Simulation summary

intermetallic Pd10ZnAg (space group C2/m) by r2SCAN → mean distance from the Ag site to its 12 nearest neighbours 2.795 Å